First-principles data

At the binary-encounter-Bethe (BEB) theory on Hartree-Fock orbitals with an ωB97M-V threshold level, gaseous OsMe (name: methylosmium) (remark: not checked against measurements; Hartree-Fock's electronic state may differ from DFT's) shows a peak total electron-impact ionization cross section of 9.43 Å² and an electron energy at the peak of the ionization cross section of 66 eV.
According to binary-encounter-Bethe (BEB) theory on Hartree-Fock orbitals with an ωB97M-V threshold, gaseous TaOI (name: iodooxotantalum) (remark: not checked against measurements; Hartree-Fock's electronic state may differ from DFT's; a ground state's spin is unsure) has a peak total electron-impact ionization cross section of 11.1 Å² and an electron energy at the peak of the ionization cross section of 63 eV.
According to binary-encounter-Bethe (BEB) theory on Hartree-Fock orbitals with an ωB97M-V threshold, gaseous Cu(C2H4) (name: (ethylene)copper) (remark: not checked against measurements; Hartree-Fock's electronic state may differ from DFT's) has a peak total electron-impact ionization cross section of 8.50 Å² and an electron energy at the peak of the ionization cross section of 78 eV.
According to binary-encounter-Bethe (BEB) theory on Hartree-Fock orbitals with an ωB97M-V threshold, gaseous MeSO3H (name: methanesulfonic acid) has a peak total electron-impact ionization cross section of 9.02 Å².
At the binary-encounter-Bethe (BEB) theory on Hartree-Fock orbitals with an ωB97M-V threshold level, gaseous ZrCl3(OCH2CF3) (name: trichloro(2,2,2-trifluoroethoxo)zirconium) (remark: not checked against measurements; Hartree-Fock's electronic state may differ from DFT's) shows a peak total electron-impact ionization cross section of 19.1 Å² and an electron energy at the peak of the ionization cross section of 88 eV.
At the binary-encounter-Bethe (BEB) theory on Hartree-Fock orbitals with an ωB97M-V threshold level, gaseous SnF4(NCMe) (name: (acetonitrile)tetrafluorotin) (remark: not checked against measurements; its ionization threshold is unsure) shows a peak total electron-impact ionization cross section of 11.8 Å² and an electron energy at the peak of the ionization cross section of 103 eV.
At the binary-encounter-Bethe (BEB) theory on Hartree-Fock orbitals with an ωB97M-V threshold level, gaseous Pt(PMe3) (name: (trimethylphosphine)platinum) (remark: not checked against measurements; its ionization threshold is unsure; Hartree-Fock's electronic state may differ from DFT's) shows a peak total electron-impact ionization cross section of 20.6 Å² and an electron energy at the peak of the ionization cross section of 69 eV.
According to binary-encounter-Bethe (BEB) theory on Hartree-Fock orbitals with an ωB97M-V threshold, gaseous [LiI]2 (name: lithium iodide dimer) (remark: not checked against measurements) has a peak total electron-impact ionization cross section of 14.7 Å² and an electron energy at the peak of the ionization cross section of 48 eV.
At the binary-encounter-Bethe (BEB) theory on Hartree-Fock orbitals with an ωB97M-V threshold level, gaseous AlH(NH2)2 (name: diamidohydridoaluminium) (remark: not checked against measurements) shows a peak total electron-impact ionization cross section of 8.45 Å² and an electron energy at the peak of the ionization cross section of 71 eV.
At the binary-encounter-Bethe (BEB) theory on Hartree-Fock orbitals with an ωB97M-V threshold level, gaseous GaMe(hfac) (name: (hexafluoroacetylacetonato)(methyl)gallium) (remark: not checked against measurements) shows a peak total electron-impact ionization cross section of 20.4 Å² and an electron energy at the peak of the ionization cross section of 106 eV.
According to binary-encounter-Bethe (BEB) theory on Hartree-Fock orbitals with an ωB97M-V threshold, gaseous GeOF (name: fluorooxogermanium) (remark: its ionization threshold is unsure) has a peak total electron-impact ionization cross section of 4.86 Å².
At the binary-encounter-Bethe (BEB) theory on Hartree-Fock orbitals with an ωB97M-V threshold level, gaseous PbOF2 (name: difluorooxolead) (remark: not checked against measurements; too low, as an outer core shell is left out) shows a peak total electron-impact ionization cross section of 6.46 Å² and an electron energy at the peak of the ionization cross section of 100 eV.